Calculated properties

- gas-phase dissociation InBr3(NCMe) → InBr2(NCMe) + Br, NCMe: acetonitrile: PBE0-D3(BJ)//ωB97X-D3(BJ) (remark: not checked against measurements) bond dissociation energy at 0 K 3.38 eV